DFT results

* chlorinated α-Al2O3(0001), with 5.1 terminal Cl and 5.1 bridging OH per nm², etch step *AlCl + HCl(g) → *AlCl-Cl + H (on 1 O) (HCl splitting its H-Cl bond), 1.37 nm² cell: r2SCAN+rVV10 (remark: charges from the smooth valence density) total Bader charge of the atoms that came from the gas (at the transition state) -0.08 e, total Bader charge of the atoms that came from the gas (with the products adsorbed) -0.10 e
* hydroxylated monoclinic ZrO2(001), with 7.5 bridging OH per nm², etch step HBr(g) → Br (on 1 Zr) + H (on 1 O) (HBr splitting its H-Br bond, starting over Zr and O), 1.07 nm² cell: r2SCAN+rVV10 (remark: charges from the smooth valence density) total Bader charge of the atoms that came from the gas (with the products adsorbed) -0.03 e
* bare HfO2(-111) in the monoclinic phase, reaction GaMe3 → GaMe2* + Me* (dissociative adsorption), lateral cell size 1.31 nm²: r2SCAN+rVV10 (remark: the saddle may be that of another motion; charges from the smooth valence density) total Bader charge of the atoms that came from the gas (at the transition state) 0.11 e
* α-SiO2 (quartz) (10-10) with 7.6 vicinal Si–OH per nm², etch step (*O)3Si(OH) + HCl(g) → (*O)2SiCl(OH) + *OH (HCl breaking the Si-O back bond), 1.31 nm² slab model: r2SCAN+rVV10 (remark: charges from the smooth valence density) total Bader charge of the atoms that came from the gas (at the transition state) -0.05 e, total Bader charge of the atoms that came from the gas (with the products adsorbed) -0.06 e
* bare hexagonal La2O3(0001), etch step COF2(g) → COF (on 1 La and 1 O) + F (on 3 La), with the surface's La-O formed (COF2 breaking its C-F bond), 1.20 nm² slab model: r2SCAN+rVV10 (remark: the saddle covers only a later part of the step; charges from the smooth valence density) total Bader charge of the atoms that came from the gas (at the transition state) -0.29 e
* symmetric-dimer (2×1) reconstruction of bare diamond(100), etch step CHF3(g) → CF2 (near the surface, with no covalent bond to it) + F (on 1 C) + H (on 1 C) (CHF3 breaking its C-F bond), 1.01 nm² slab model: r2SCAN+rVV10 (remark: r2SCAN+rVV10's magnetism here may be an artefact; charges from the smooth valence density) total Bader charge of the atoms that came from the gas (with the products adsorbed) -0.57 e
* monolayer WSe2, etch step ClF3(g) → ClF2 (near the surface, with no covalent bond to it) + F (on 1 Se), where the ClF2 is held as an anion (ClF3 breaking its Cl-F bond), 1.51 nm² slab model: r2SCAN+rVV10 (remark: charges from the smooth valence density) total Bader charge of the atoms that came from the gas (at the transition state) -0.42 e, total Bader charge of the atoms that came from the gas (with the products adsorbed) -1.39 e
* clean (110) facet of GaSb, etch step *SbH + HCl(g) → Cl (on 1 Ga) + *SbH-H (HCl splitting its H-Cl bond; once the site has reacted with 1 HCl), 1.58 nm² slab model: r2SCAN+rVV10 (remark: charges from the smooth valence density) total Bader charge of the atoms that came from the gas (at the transition state) -0.44 e, total Bader charge of the atoms that came from the gas (with the products adsorbed) -0.92 e
* clean (10-10) facet of GaN, etch step CF3I(g) → CF3 (on 1 Ga) + I (on 1 Ga), where the CF3 is held only through its F, with no bond from its C to the surface (CF3I breaking its C-I bond), 0.99 nm² slab model: r2SCAN+rVV10 (remark: charges from the smooth valence density) total Bader charge of the atoms that came from the gas (at the transition state) -0.42 e
* clean (110) facet of GaAs, etch step *GaCl2 + Cl2(g) → *GaCl2-Cl + Cl (on 1 As), where Cl is shared with Ga (Cl2 splitting its Cl-Cl bond; once the site has reacted with 2 Cl2), 1.35 nm² slab model: r2SCAN+rVV10 (remark: charges from the smooth valence density) total Bader charge of the atoms that came from the gas (with the products adsorbed) -1.04 e